r2SCAN run on La2MnGa10 (I4/mmm) finished: field gradient Vzz (La) = 4.69 ×10²¹ V/m², field gradient's asymmetry (La) = 0.00, quadrupole coupling size (La) = 23.4 MHz, highest NQR line (La) = 5.01 MHz, field gradient Vzz (Mn) = -4.10 ×10²¹ V/m², field gradient's asymmetry (Mn) = 0.00
r²SCAN+U run on Bi2NiMnO6 (R3) finished: field gradient Vzz (Ni) = 0.08 ×10²¹ V/m², field gradient's asymmetry (Ni) = 0.00, quadrupole coupling size (Ni) = 0.312 MHz, highest NQR line (Ni) = 0.156 MHz, field gradient Vzz (Mn) = 0.40 ×10²¹ V/m², field gradient's asymmetry (Mn) = 0.00
r2SCAN run on Ta2Be17 (R-3m) finished: field gradient Vzz (Ta) = 2.33 ×10²¹ V/m², field gradient's asymmetry (Ta) = 0.00, quadrupole coupling size (Ta) = 178 MHz, highest NQR line (Ta) = 38.2 MHz
r2SCAN run on ScIrAl (Pnma) finished: field gradient Vzz (Sc) = -2.70 ×10²¹ V/m², field gradient's asymmetry (Sc) = 0.37, quadrupole coupling size (Sc) = 14.3 MHz, highest NQR line (Sc) = 3.03 MHz, field gradient Vzz (Al) = 2.61 ×10²¹ V/m², field gradient's asymmetry (Al) = 0.16